First-principles data

orthorhombic PbHgIn2Se4 (lead mercury indium selenide) (space group I222) by HSEsol → net magnetic moment μ 0.00 Bohr magnetons per atom
NH4FeO2 (space group I-42d) by DFT (r2SCAN) → net magnetic moment μ 0.00 Bohr magnetons per atom
tetragonal intermetallic CePt2Al2 (space group P4/nmm) by DFT (PBE) → net magnetic moment μ 0.00 Bohr magnetons per atom
W5CoC6 (space group P-62m) by DFT (r2SCAN) → net magnetic moment μ 0.00 Bohr magnetons per atom